Simulation summary

rev-vdW-DF2 predicts that N-terminated ε-TaN(10-11) with one Ta atom 3.7 Å below the surface replaced by P (remark: metastable, as a structure with a displaced host atom lies lower) has a shortest P–Ta distance of 2.74 angstrom.